Compound	Case	Theory	Remark	ν̃_harm [cm⁻¹]
α-cristobalite SiO$_{2}$(101) slab bearing 4.9 single silanols (≡Si-OH) per square nanometer of surface	band of the bend of OH bonded to Si (the lower in wavenumber of 2 such; one mode per cell) at the reacting site after the step O-SiMe3* + ZrCp(NMe2)3 → O-Zr(C5H5)(NMe2)2* + SiMe3(NMe2) (earlier: SiMe3(NMe2) binds at O-H and loses NMe2 as HNMe2), cell area 1.6 nm²	rev-vdW-DF2	such values missed their lab check in r2SCAN+rVV10; the product may have lower forms	1036